First-principles data

Within HSE06 hybrid DFT, MoO6Sr3 (space group P2_1/c) is found to have an optical dielectric constant of 3.96, a refr. index of 1.99, a linear birefringence of 0.031, an electronic zero-frequency reflectivity R(0) of 0.109 and an electronic polarizability volume of 17.4 Å³ per formula unit.
AlGaTe3 (space group Cc) was studied in HSE06 with spin–orbit coupling, where its intrinsic Seebeck coefficient along the direction of highest electrical conductivity at 600 K equals -198 μV K⁻¹, its intrinsic Seebeck coefficient along the direction of highest electrical conductivity at 900 K equals -256 μV K⁻¹, its S (undoped, second-best conducting axis, 600 K) equals -682 μV K⁻¹, its S (undoped, second-best conducting axis, 900 K) equals -410 μV K⁻¹, its S (undoped, third-best conducting axis, 600 K) equals -364 μV K⁻¹ and its S (undoped, third-best conducting axis, 900 K) equals -281 μV K⁻¹.
P2S7Zr (space group Fddd) was studied in r2SCAN+rVV10, where its S rms displacement from equilibrium along a, ⟨u_a²⟩^(1/2), at 298 K equals 0.129 Å, its r.m.s. amplitude of vibration of sulfur parallel to the b axis at 298 K equals 0.119 Å and its u_rms of S along c at 298 K equals 0.108 Å.
AlLaPt (space group Pnma) was studied in r2SCAN meta-GGA, where its percent a-axis strain at 1% volumetric strain equals 0.27, its per cent change in b-axis length for a unit-cell volume change of 1 per cent equals 0.32 and its Δc/c (%) per 1% ΔV/V equals 0.41.
N-type carriers in BaIn2La2S7 (space group Pbam) was studied in HSE06 with spin–orbit coupling, where its Seebeck coefficient at 900 K and a carrier concentration of 1e+18 cm⁻³ equals -497 μV K⁻¹, its Seebeck coefficient at 900 K and a carrier concentration of 1e+19 cm⁻³ equals -304 μV K⁻¹ and its Seebeck coefficient at 900 K and a carrier concentration of 1e+20 cm⁻³ equals -149 μV K⁻¹.
P-type carriers in CuGaSe3Zn (space group Cm) was studied in HSE06 with spin–orbit coupling, where its peak thermoelectric power factor per relaxation time at 300 K equals 11 ×10¹⁰ W/(m K² s), its peak thermoelectric power factor per relaxation time at 600 K equals 22 ×10¹⁰ W/(m K² s) and its peak thermoelectric power factor per relaxation time at 900 K equals 33 ×10¹⁰ W/(m K² s).
Within DFT (PBEsol), L12-ordered CoPt3 is found to have an ωp for majority-spin electrons of 5.0 eV, a majority-spin density of states at the Fermi level of 0.44 per eV per atom, an electron-phonon coupling strength in the majority-spin channel of 0.29, a λtr (majority spin) of 0.28, a minority-spin plasma energy of 4.7 eV and a minority-spin density of states at the Fermi level of 0.91 per eV per atom.
N-type carriers in α-BLi3O3 was studied in HSE06 with spin–orbit coupling, where its peak thermoelectric power factor per relaxation time at 300 K equals 3.7 ×10¹⁰ W/(m K² s), its peak thermoelectric power factor per relaxation time at 600 K equals 10 ×10¹⁰ W/(m K² s) and its peak thermoelectric power factor per relaxation time at 900 K equals 18 ×10¹⁰ W/(m K² s).
BaCdFP (space group P4/nmm) was studied in HSE06 with spin–orbit coupling, where its undoped Seebeck coefficient at 900 K equals -367 μV K⁻¹.
N-type carriers in Cl2Ge3La3 (space group C2/m) was studied in HSE06 with spin–orbit coupling, where its Seebeck coefficient at 900 K and a carrier concentration of 1e+18 cm⁻³ equals -26 μV K⁻¹, its Seebeck coefficient at 900 K and a carrier concentration of 1e+19 cm⁻³ equals -26 μV K⁻¹, its Seebeck coefficient at 900 K and a carrier concentration of 1e+20 cm⁻³ equals -25 μV K⁻¹ and its Seebeck coefficient at 900 K and a carrier concentration of 1e+21 cm⁻³ equals -20 μV K⁻¹.
Within HSE06 hybrid DFT, Mn2O9Sr3Ta (space group P-3m1) is found to have an optical dielectric constant of 7.44, a refr. index of 2.73, a linear birefringence of 0.075, an electronic zero-frequency reflectivity R(0) of 0.215 and an electronic polarizability volume of 29.3 Å³ per formula unit.
Electrons in ZnC2O4 (space group P21/c) was studied in HSE06 with spin–orbit coupling, where its peak thermoelectric power factor per relaxation time at 300 K equals 23 ×10¹⁰ W/(m K² s), its peak thermoelectric power factor per relaxation time at 600 K equals 36 ×10¹⁰ W/(m K² s) and its peak thermoelectric power factor per relaxation time at 900 K equals 40 ×10¹⁰ W/(m K² s).
BaCr2As2 (space group I4/mmm) was studied in r2SCAN meta-GGA, where its vibrational contribution to the free energy at 50 K equals 27 meV per atom, its vibrational contribution to the free energy at 100 K equals 22 meV per atom, its vibrational contribution to the free energy at 200 K equals 0.0 meV per atom, its vibrational contribution to the free energy at 298 K equals -33 meV per atom, its vibrational contribution to the free energy at 600 K equals -178 meV per atom and its vibrational contribution to the free energy at 1000 K equals -430 meV per atom.
Within r2SCAN meta-GGA, Br2Cu2O5Te2 (space group P-4) (at 300 kelvin) is found to have a 50% thermal conductivity accumulation frequency at 100 nm grain size of 33 cm⁻¹ and a 90% thermal conductivity accumulation frequency at 100 nm grain size of 212 cm⁻¹.
chalcopyrite ZnSnP2 (space group I-42d) was studied in HSE06 with spin–orbit coupling, where its carrier concentration n = p in the undoped material at 900 K equals 1.2e+15 cm⁻³.
In7GaP8 (space group F-43m) was studied in r2SCAN and r2SCAN+rVV10 (remark: signs depend on the cell's orientation), where its electronic contribution to the electro-optic coefficient r41 equals 2.92 pm/V.
Ag2CdS2Se2Sn (space group C2) was studied in r2SCAN and r2SCAN+rVV10, where its optical dielectric constant equals 7.97, its ε_ionic equals 3.06, its refr. index equals 2.82, its linear birefringence equals 0.071, its electronic zero-frequency reflectivity R(0) equals 0.227 and its electronic polarizability volume equals 34.3 Å³ per formula unit.
Within r2SCAN meta-GGA, In2SSe3Zn (space group P1) is found to have a mean static relative permittivity εs of 9.9, an average polar phonon energy of 28 meV and a mean phonon energy of 19 meV.
Within HSE06 with spin–orbit coupling, p-type carriers in AgBiMo2O8 (space group I-4m2) is found to have a Seebeck coefficient at 600 K and a carrier concentration of 1e+18 cm⁻³ of 739 μV K⁻¹, a Seebeck coefficient at 600 K and a carrier concentration of 1e+19 cm⁻³ of 540 μV K⁻¹, a Seebeck coefficient at 600 K and a carrier concentration of 1e+20 cm⁻³ of 342 μV K⁻¹ and a Seebeck coefficient at 600 K and a carrier concentration of 1e+21 cm⁻³ of 146 μV K⁻¹.
Within r2SCAN+rVV10, AgAuCl6Cs2 (space group I4/mmm) is found to have a root-mean-square displacement of Cs along one axis at 0 K of 0.052 Å, a root-mean-square displacement of Ag along one axis at 0 K of 0.046 Å, a root-mean-square displacement of Au along one axis at 0 K of 0.036 Å and a root-mean-square displacement of Cl along one axis at 0 K of 0.066 Å.
Within r2SCAN meta-GGA, BaAl(BO3)F2 (space group P63/m) (at 300 K) is found to have a force from third-order IFCs as % of that from second-order IFCs at classical thermal displacements of 14, a 100 × τ_4ph⁻¹/τ_total⁻¹ for heat-carrying modes of 13 and a percent of lattice heat conduction due to interband phonon tunneling of 7.
RbCa(CO3)F (space group P-62m) was studied in r2SCAN meta-GGA (remark: without LO-TO splitting), where its highest phonon wavenumber at q = 0 (without LO–TO splitting) equals 1498 cm⁻¹.
Within r2SCAN with spin–orbit coupling, electrons in Ag2MgInF7 (space group Imma) is found to have a Seebeck coefficient at 900 K and a carrier concentration of 1e+18 cm⁻³ of -553 μV K⁻¹, a Seebeck coefficient at 900 K and a carrier concentration of 1e+19 cm⁻³ of -356 μV K⁻¹ and a Seebeck coefficient at 900 K and a carrier concentration of 1e+20 cm⁻³ of -171 μV K⁻¹.
N-type carriers in As4Ba2CaIn2 (space group C2/m) was studied in HSE06 with spin–orbit coupling, where its peak thermoelectric power factor per relaxation time at 300 K equals 7.0 ×10¹⁰ W/(m K² s), its peak thermoelectric power factor per relaxation time at 600 K equals 20 ×10¹⁰ W/(m K² s) and its peak thermoelectric power factor per relaxation time at 900 K equals 31 ×10¹⁰ W/(m K² s).